Calculated properties

Q: What does r2SCAN+rVV10 give for a free-standing (001) film of 6 cation layers cut from antipolar orthorhombic (Pbca) HfO2 (indexed on a 10.0 × 5.2 × 5.0 Å cell, in-plane lattice relaxed, with areas as cut, bare) (remark: not checked against measurements; the k-mesh can miss a band edge)?
A: The ionisation potential averaged over the two faces is 7.12 eV, the average electron affinity (EA) of the top and bottom surfaces is 3.09 eV and the calculated band-gap energy (counting any surface states) is 4.03 eV.

Q: What does r2SCAN+rVV10 give for a free-standing Hf₀.₅Zr₀.₅O₂ slab (parent phase: non-polar orthorhombic Pbcn, orientation: (100), cation layers: 6) (hkl relative to a 4.9 Å × 5.7 Å × 5.2 Å cell, alternating Hf and Zr cation planes, each surface covered with 1 H₂O per 30 Å² cell) (remark: not checked against measurements; sensitive to the arrangement of H; the k-mesh can miss a band edge)?
A: The ionisation potential averaged over the two faces is 6.80 eV, the average electron affinity (EA) of the top and bottom surfaces is 2.44 eV and the calculated band-gap energy (counting any surface states) is 4.36 eV.

Q: What does one-shot HSE06 on r2SCAN+rVV10 orbitals and geometries give for a free-standing (010) slab of polar orthorhombic (Pca21) ZrO₂ with 2 cation layers (bare slab, in-plane cell relaxed, areas taken before relaxation, polar axis [001]) (remark: not checked against measurements; the film left that phase as it relaxed, and what it became depends on the search; the k-mesh can miss a band edge)?
A: The ionisation potential averaged over the two faces is 9.37 eV, the average electron affinity (EA) of the top and bottom surfaces is 3.03 eV and the calculated band-gap energy (counting any surface states) is 6.34 eV.

Q: What does r2SCAN+rVV10 give for an unsupported (110) nanosheet of 10 cation layers taken from cubic rock-salt MgO (Fm-3m) (-2% in-plane biaxial strain, unpassivated) (remark: not checked against measurements; the k-mesh can miss a band edge)?
A: The ionisation potential averaged over the two faces is 4.74 eV, the average electron affinity (EA) of the top and bottom surfaces is 2.12 eV and the calculated band-gap energy (counting any surface states) is 2.63 eV.

Q: What does r2SCAN+rVV10 give for a free-standing (100) film of 7 cation layers cut from anatase (I41/amd) TiO2 (bare) (remark: not checked against measurements; the k-mesh can miss a band edge)?
A: The ionisation potential averaged over the two faces is 7.34 eV, the average electron affinity (EA) of the top and bottom surfaces is 4.71 eV and the calculated band-gap energy (counting any surface states) is 2.63 eV.